First-principles data

formula; system; method; remark; E_ads for reactive adsorption from the gas phase (negative if exothermic) [eV]
hydroxylated wurtzite ZnO(0001) (5.6 bridging OH per nm²) with adsorbed Cl2; coverage 0.92 per nm², reacted: split into Cl (on Zn) and Cl (on O and Zn), 1 Cl-Cl bond opened; r2SCAN+rVV10; "not checked against measurements; the slab has an unscreened polarization field; other products may be lower"; -2.29
Si2Cl6 on GaN(0001) where each top Ga atom carries either OH (three in four) or H2O (one in four); coverage 0.95 per nm², reacted: split into Si2O2H2Cl4 (with H2O2 from the surface, unbound) and 2 × Cl (on Ga), 2 Si-Cl bonds opened; ωB97M-V//r2SCAN+rVV10; "not checked against measurements; the slab has an unscreened polarization field; the surface is metastable, as it has a lower form; other products may be lower"; -2.20